| crystal | space group | system | theory | frequency below which heat is carried in 100 nm grains (50%) [cm-1] | frequency below which heat is carried in 100 nm grains (90%) [cm-1] |
|---|---|---|---|---|---|
| MnOF | Imma | at 300 K | r2SCAN+U | 111 | 332 |
| Ag<sub>6</sub>BaO<sub>4</sub> | Pnna | at 300 K | r2SCAN | 26 | 141 |